Computed values

DFT (PBEsol) run on ZrSn3S8, ultrathin sheet finished: directional harmonic mean hole mass ⟨1/mh*⟩⁻¹ = 0.351 m_e
PBE+D3(BJ) run on BiSeI (Pnma), cell parameters taken from BiSI (remark: doubtful) finished: directional harmonic mean hole mass ⟨1/mh*⟩⁻¹ = 0.493 m_e